Computed values

Within r2SCAN+rVV10, one S atom on freestanding h-BN monolayer with a V_B defect having its 3 rim sites occupied by substitutional O (at the penetration transition state) (remark: bonds of the sheet break open) is found to have a d⊥ from the sheet midplane of 0.63 angstrom, a net atomic charge of S from Bader analysis of -0.17 e, an on-site magnetic moment of S within the PAW radius of 0.00 μ_B, a shortest distance between the guest S and the O atoms of the sheet of 1.71 angstrom, a shortest distance between the guest S and the B atoms of the sheet of 1.79 angstrom and a largest sheet-atom displacement of 1.46 angstrom.
Within r2SCAN+rVV10, Zr single atom + 2 V_Se2 (adjacent columns) in free-standing 1H-MoSe2 monolayer (at the preferred binding site) (remark: at its deepest site the atom has taken the place of one Mo, which it pushed off) is found to have a normal distance to the central plane of the 2D layer of 0.37 angstrom, a net atomic charge of Zr from Bader analysis of 1.56 e, a Hirshfeld magnetic moment of Zr of 0.00 μ_B, a net spin moment of 0.0 μ_B, a shortest Zr–Mo interatomic distance of 2.56 angstrom and a shortest Zr–Se interatomic distance of 2.64 angstrom.
single Nb atom on free-standing monolayer 1H-WSe2 with a V_WSe6 vacancy complex (one W and its six Se neighbours missing) (at the saddle point for penetration through the sheet) was studied in r2SCAN+rVV10 (remark: the top is a crossing of two electronic states), where its normal distance to the central plane of the 2D layer equals 0.00 angstrom, its net atomic charge of Nb from Bader analysis equals 1.03 e, its Hirshfeld magnetic moment of Nb equals 0.01 μ_B, its net spin moment equals 1 μ_B, its shortest Nb–Se interatomic distance equals 2.46 angstrom and its shortest Nb–W interatomic distance equals 2.76 angstrom.
Within r2SCAN+rVV10, one Mg atom on defect-free freestanding single-layer GaS (at the saddle point for penetration through the sheet) (remark: the highest hop lies on one face, not in the crossing) is found to have a normal distance to the central plane of the 2D layer of 3.05 angstrom.